When a T-phase (P42/nmc) Hf0.5Zr0.5O2 (100) film with 8 layers of metal ions and vacuum on both sides (indexed on a 3.6 × 3.6 × 5.2 Å cell, Hf and Zr in alternate planes, with 1 × (O replaced by NH) on each face per 37 Å² cell) is calculated with r²SCAN+rVV10 (remark: not checked against measurements; it may have no barrier to the lower form; only metastable), the cation-plane spacing d(1–2), numbered from the outermost plane, mean of top and bottom is 1.506 angstrom, the cation-plane spacing d(2–3), numbered from the outermost plane, mean of top and bottom is 1.885 angstrom, the cation-plane spacing d(3–4), numbered from the outermost plane, mean of top and bottom is 1.813 angstrom and the cation-plane spacing d(4–5), numbered from the outermost plane, mean of top and bottom is 1.760 angstrom.

When a free-standing (10-10) film of 10 cation layers cut from α (corundum, R-3c) Ga2O3 (indexed on a 5.0 × 5.0 × 13.4 Å cell, with 3 H2O taken up on each face per 67 Å² cell) is calculated with r²SCAN+rVV10 (remark: not checked against measurements), the cation-plane spacing d(1–2), numbered from the outermost plane, mean of top and bottom is 1.479 angstrom, the cation-plane spacing d(2–3), numbered from the outermost plane, mean of top and bottom is 1.458 angstrom, the cation-plane spacing d(3–4), numbered from the outermost plane, mean of top and bottom is 1.434 angstrom, the cation-plane spacing d(4–5), numbered from the outermost plane, mean of top and bottom is 1.441 angstrom and the cation-plane spacing d(5–6), numbered from the outermost plane, mean of top and bottom is 1.437 angstrom.

When an unsupported (110) slab of rutile TiO2 (space group P42/mnm) containing 4 cation layers (2×1 cell, with 1 × (O replaced by 2 Cl) on each face per 38 Å² cell) is calculated with r²SCAN+rVV10 (remark: not checked against measurements), the cation-plane spacing d(1–2), numbered from the outermost plane, mean of top and bottom is 3.295 angstrom and the cation-plane spacing d(2–3), numbered from the outermost plane, mean of top and bottom is 3.279 angstrom.

We ran r²SCAN+rVV10 on c-CeO2(100) (fluorite, Fm-3m, free-standing slab, 6 cation layers) (with 1 HCl taken up on each face per 29 Å² cell) (remark: not checked against measurements) and found that its cation-plane spacing d(1–2), numbered from the outermost plane, mean of top and bottom is 2.693 angstrom, its cation-plane spacing d(2–3), numbered from the outermost plane, mean of top and bottom is 2.718 angstrom and its cation-plane spacing d(3–4), numbered from the outermost plane, mean of top and bottom is 2.713 angstrom.

We ran r²SCAN+rVV10 on a T-phase (P42/nmc) HfO2 (112) film with 8 layers of metal ions and vacuum on both sides (indexed on a 3.6 × 3.6 × 5.2 Å cell, with 3 × (O replaced by 2 F) on each face per 36 Å² cell) (remark: not checked against measurements; it may have no barrier to the lower form; only metastable) and found that its interlayer spacing between cation layers 1 and 2 (numbered from the surface with the higher vacuum level) is 1.700 angstrom, its interlayer spacing between cation layers 2 and 3 (numbered from the surface with the higher vacuum level) is 1.978 angstrom, its interlayer spacing between cation layers 3 and 4 (numbered from the surface with the higher vacuum level) is 1.791 angstrom, its interlayer spacing between cation layers 4 and 5 (numbered from the surface with the higher vacuum level) is 1.733 angstrom, its interlayer spacing between cation layers 5 and 6 (numbered from the surface with the higher vacuum level) is 1.873 angstrom and its interlayer spacing between cation layers 6 and 7 (numbered from the surface with the higher vacuum level) is 1.814 angstrom.